Compound	Space group	Case	Functional	Remark	Result
beta-Ga2O3	C2/m	Br on O's site, threefold (two octahedral Ga neighbors) O site, charge +1	r2SCAN	-	minimum bromine–gallium separation r_min 2.41 Å; spring constant for stretching between bromine and the closest gallium atom 5.2 eV/Å²; interatomic distance r(Br–Ga) to the 2nd through 3rd closest Ga atoms 2.45 Å; Br–Ga stretching force constant for the 2nd to 3rd nearest Ga atoms 4.5 eV/Å²
surface reaction SiHCl3* → SiCl3* + H* on silicon-terminated CoSi2(111) precovered with 1.8 PF3/nm²	-	in-plane cell area 1.12 nm²	harmonic transition-state theory on optB88-vdW//rev-vdW-DF2	the same calculation in rev-vdW-DF2 missed its lab check on clean surfaces' barriers; DFT didn't follow the whole path; may be too fast, as any rise to the separated fragments isn't counted	lg(k_fwd/s⁻¹) at 200 °C 4.6; lg(k_fwd/s⁻¹) at 300 °C 6.0; lg(k_fwd/s⁻¹) at 400 °C 6.9; log10 of the probability of reaction per impinging gas molecule at 300 °C, provided the layer does not block it -4.8
α-cristobalite SiO2(101) with 4.9 single silanols per nm²	-	reaction Si-O-H* + SiCl4 → Si-O-SiCl3* + HCl (next cycle's ligand exchange; following O-H* + SiCl4 → O-SiCl3* + HCl and then O-SiCl3* + H2O → O-SiCl2(OH)* + HCl and then O-SiCl2(OH)* + H2O → O-SiCl(OH)2* + HCl and then O-SiCl(OH)2* + H2O → O-Si(OH)3* + HCl; the grafted Si is bonded to one O of the surface), 1.63 nm² cell	transition-state theory on r2SCAN+rVV10	this method missed its lab check on barriers; a higher saddle may lie on the way	log10(r/s⁻¹) per free site from the gas at 1 Torr and 100 °C -3.9; log10(r/s⁻¹) per free site from the gas at 1 Torr and 200 °C -2.9; log10(r/s⁻¹) per free site from the gas at 1 Torr and 300 °C -2.2; log10(r/s⁻¹) per free site from the gas at 1 Torr and 400 °C -1.7; log10 k for the surface reaction of the adsorbed reactant (k in s⁻¹, 100 °C) 1.6; log10 k for the surface reaction of the adsorbed reactant (k in s⁻¹, 200 °C) 3.7
zinc blende Zn0.67Mg0.33O with Ca on 8.33% of the cation sites	-	stress-free, one quasi-random Zn28Mg16Ca4O48 cell	LDA	not checked against measurements	energy above the wurtzite phase 27.0 meV per formula unit
one N guest atom on free-standing monolayer 1H-MoS2 with a top-and-bottom pair of V_S (closest possible)	-	-	HSE06-D3(BJ) on r2SCAN+rVV10 geometries	r2SCAN+rVV10 missed the one such barrier measured; bonds of the sheet break open; partly strain, at r2SCAN+rVV10's lattice constant	saddle-point energy for passage through the sheet relative to the isolated atom -6.64 eV; E_TS for penetration relative to ½ N2 -1.78 eV; E_TS for crossing the sheet vs an adatom on the pristine sheet -5.61 eV
normal spinel Al2MgO4	-	ruthenium in an interstitial position (Ru_{i}), Δμ_i = 0 for all elements, relative to the elemental phases	HSE06	a lower state may be missing; the guest may have taken a host atom's site; a hybrid suits this metal reservoir poorly; not checked against measurements	charge-state +4 formation energy (E_F at the VB maximum) -4.47 eV
rutile TiO2	P42/mnm	Au on Ti's site, net spin 0 μB at charge +1 and 1 μB at charge 0	r2SCAN + one-dimensional multiphonon theory with HSE06 coupling	one charge is never the lowest (negative U); depends on the cell's size; a lower state was found; from an extrapolated curve; other routes probably dominate; such values missed their lab check badly, and real capture can be far faster	electron trapping cross-section at 300 K, direct multiphonon mechanism, trap charge +1 before capture 2.8e-15 cm²
Ge-H bond cleavage in Ge(SiH3)3-H (SiGe cluster model) by aqueous NH2O⁻	-	3 extra explicit H2O, [etchant] = 1 M, associative pathway	r2SCAN-D4/SMD//B3LYP-D4	this method missed its lab check; the change with temperature is unreliable; ωB97M-V's barriers for Ge and SiGe are far above those from measured etch rates	log10 k (Eyring, per bond, k in s⁻¹, 80 °C, 1 M etchant) -5.7
silylation channel of the gas-phase IrCl3 + SiH2Cl2 reaction leading to Ir(SiHCl2)Cl2 + HCl	-	-	CCSD(T)//ωB97X-D3(BJ)	not checked against measurements; a large T1 diagnostic; strong spin-orbit coupling is left out; its basis overbinds saddles with such heavy atoms, so the barrier is probably too low	TS enthalpy at 298 K vs. separated reactants (triplet path, step 2 of 2) -54.4 kJ/mol
NbSi2	P6222	freestanding (10-11) thin film (t = 1.13 nm), 29 atomic planes thick, silicon outermost on each side, initially 0.67 Å from the silicon plane beneath, conduction along [11-2-3] at 300 K	r2SCAN	not checked against measurements; partly reconstructed from the ideal cut	ballistic electrical conductance per unit transverse length 3.37 G₀/nm; ballistic conductance normalised to cross-sectional area 0.230 ×10¹⁵ S/m²; ballistic conductance per area normalized to the bulk value 0.626; electrical conductivity normalized to the bulk value for the same constant relaxation time 0.294
rupture of the Hf-O bond in Hf(OH)3-OAl(OH)2(H2O), a doped or mixed HfO2 cluster model, by HCl (aq)	-	1 M pre-complexed etchant, +3 explicit H2O, direct reaction, no adduct formed	ωB97M-V/C-PCM//B3LYP-D4	this method missed its lab check; the metal has fewer neighbors than in many solids, so may react far more easily than its film; the metal may hold too few waters; ωB97M-V's barriers on metals are below measured ones; forms with a further bridge, which can be much lower, were left out	overall free-energy barrier ΔG‡ (25 °C, largest climb from the reactants or any earlier minimum, even an off-pathway one) 47.4 kJ/mol; log10 of the Eyring rate constant per bond (s⁻¹) at 25 °C and 1 M preassociated etchant 4.5
substitutional nitrogen at the O site in the 180° polarization domain wall lying on (010) in Pca2_1 Hf0.5Zr0.5O2	-	with the tetragonal pattern kept and the polar layers in register, cations ordered in planes that alternate along c, at -2% biaxial strain across the polar axis, charge -1, defect at (0.25, 0.75, 0.25) of the non-polar parent's cell, 3-fold O site, one defect per 53 Å² of wall, wall moving with oxygen staying in its cation tetrahedron	r2SCAN+rVV10	not checked against measurements; uncorrected for its images' field, which can attract the wall	energy barrier for the domain wall to step through the defect in the easier direction 0.009 eV; ΔE_barrier for the DW to pass the defect, overall, easier direction 0.577 eV; overall energy barrier for the domain wall to pass the defect, harder direction 0.609 eV
one Au adatom at the A step of Ru(0001), the step with a square microfacet	-	-	r2SCAN+rVV10	this method missed its lab check on barriers; the program warned about an electronic state; the slab's magnetism may be an artefact	barrier to adatom hopping along the ascending step edge, on the lower terrace side 0.421 eV
HfO4Zr	Pc	complex of carbon substituting for oxygen and tantalum substituting for hafnium (CO–TaHf), polar orthorhombic phase, Hf and Zr in alternate (001) planes, charge -1, on the O site with 2 Hf at 2.12 to 2.24 Å and 2 Zr at 2.15 to 2.26 Å, atom: Hf with 6 O at 2.12 to 2.27 Å and 1 C at 2.22 Å, 2.2 Å from the defect	HSE06 ΔSCF on r2SCAN geometries	such values missed their lab check, which had only other elements; the frozen core may make Hf's shifts 10 to 20% too large	change in hafnium 4f binding energy from its perfect-crystal value -0.71 eV
MnCl2(10-14)	-	reaction Mn* + 2 Cl* + CH3COOH(g) → Mn vacancy + MnCl(CH3COO)(g) + HCl(g) at a top Mn atom (originally bonded to 5 Cl), 1.58 nm² cell	RPBE//r2SCAN+rVV10	r2SCAN+rVV10 missed its lab check on which materials etch	overall reaction energy per atom removed 1.37 eV
Hf diffusion in bulk fcc Rh	-	-	PBEsol	the same calculation in r2SCAN missed its lab check	relative energy of substitutional Hf, referenced to the most stable Hf state there 0.00 eV; substitutional hafnium–rhodium vacancy pair energy relative to the most stable hafnium state there 1.91 eV